Calculations on magnesium copper oxide (MgCuO2) (I4mm, no. 107) (keeping the MgSnO2 lattice) with LDA (VWN) yield an average DOS within approximately ±0.2 eV of the Fermi level of 0.197 states/eV per atom and a mean carrier speed at the Fermi energy of 6.046 10⁵ m/s. With DFT-r2SCAN, we obtain for potassium cadmium bismuth bromide (KCdBiBr6) (P312, no. 149) a volume of 36 Å^3/atom. With HSE03, we obtain for hafnium triselenide (Cmcm, no. 63) ((010)-plane biaxial strain: +1%) a calculated direct band gap of 1.085 eV. With MS1, we obtain for intermetallic ZrPt2Sn (P4_2/mmc, no. 131) (remark: doubtful: it includes the strain energy of another functional's geometry) a formation energy of -0.7 eV atom⁻¹. Calculations on Sn3S3Se2Te (P3m1, no. 156) ((0001)-plane biaxial strain: -1.6%) with rev-vdW-DF2 yield a strain energy of 5.142 meV atom⁻¹ and a ⟨σ_∥⟩ (tension positive) of -1.888 GPa. With DFT-HSE06, we obtain for intermetallic Sc3Au2Hg (P4/mmm, no. 123) a formation energy of -0.8 eV atom⁻¹. With DFT-PBEsol, we obtain for platinum gallium silicide (Pt6Ga8Si) (R-3, no. 148) a calculated VBM–CBM gap of 0.0 eV. With DFT-PBEsol, we obtain for manganese(II) oxide (R-3m, no. 166) (-3.6% biaxial (0001) strain at constant perpendicular cell length) a mean nearest-neighbour (NN) spacing of 2.131 Å, a minimum first-shell coordination distance d_min of O of 2.131 Å and a maximum first-shell O–neighbour separation r_max of 2.131 Å. With DFT-r2SCAN, we obtain for hafnium magnesium silicide (Hf2MgSi2) (Immm, no. 71) a density ρ of 8.358 g/cm^3, a mean nearest-neighbour (NN) spacing of 2.581 Å, a lattice parameter along the a axis of 3.958 Å, a b-axis lattice constant of 5.586 Å, a lattice parameter c of 7.862 Å and an average of the 4 shortest interatomic distances from the Mg site of 2.549 Å. Calculations on calcium manganese carbide (CaMn2C2) (Fddd, no. 70) (FM) with DFT-r2SCAN yield a calculated VBM–CBM gap of 0.0 eV. Calculations on rubidium potassium silver telluride (RbKAg2Te2) (P-3m1, no. 164) with B3PW91 yield a calculated VBM–CBM gap of 1.7 eV. Calculations on C5H5ClIAs (P2_1/m, no. 11) (pressurized to 3 GPa) with HSE06+D3(BJ) (remark: doubtful) yield a reciprocal of the direction-averaged inverse hole effective mass of 2.028 m_0. With rSCAN, we obtain for Hf2Zr3N4 (P-3m1) a calculated VBM–CBM gap of 0.0 eV. Calculations on Cd7PbS7Se (R3m, no. 160) with r²SCAN-L (remark: doubtful: it includes the strain energy of another functional's geometry) yield a formation energy of -0.7 eV atom⁻¹. With DFT-HSE06, we obtain for CaPd4O8 (R-3m) (on the lattice of BaPd4O8) an average DOS within approximately ±0.4 eV of the Fermi level of 0.482 states/eV per atom. With r²SCAN+D3(BJ), we obtain for copper indium chloride (CuInCl4) (C2/m, no. 12) (remark: doubtful) a reciprocal of the direction-averaged inverse hole effective mass of 3.574 m_0. With DFT-HSE06, we obtain for sodium lithium actinium phosphide (NaLi2AcP2) (P-3m1, no. 164) a calculated direct band gap of 1.847 eV and a median of the optical transition energies of 4.844 eV. Calculations on yttrium gallium germanide (Y4Ga5Ge) (C2/m, no. 12) with PET-MAD-S 1.6 (machine-learned potential) yield a formation energy of -0.7 eV atom⁻¹. With SevenNet-0 (machine-learned potential), we obtain for Ni2N (Pbcn) (remark: doubtful: it relaxed to a cell whose proportions differ from the given one's by over 8%) a lowest zone-center optical phonon frequency (negative if imaginary) of 52.27 cm⁻¹. Calculations on fluorite-type lead dioxide with WC yield an average DOS within approximately ±0.2 eV of the Fermi level of 0.302 states/eV per atom and a mean carrier speed at the Fermi energy of 2.068 10⁵ m/s. With DFT-r2SCAN, we obtain for molybdenum ruthenium iridium oxide (MoRuIrO6) (P-3m1, no. 164) (pressurized to 6 GPa) a magnetization M of 0.2 μB per atom. With OFR2, we obtain for Rb2Au2SeS5 (C2, no. 5) an average electron effective mass of 0.58 m_0. Calculations on Sr2Pd3CuBi4 (P-4m2) (-0.8% uniaxial strain along [100]) with DFT-r2SCAN yield an average DOS within approximately ±0.2 eV of the Fermi level of 0.427 states/eV per atom, a strain energy of 0.009 meV atom⁻¹ and a uniaxial stress (tension positive) of -0.207 GPa. Calculations on Pb2AgCuS2F2 (P-4m2) with DFT-PBEsol yield a volume of 17 Å^3/atom.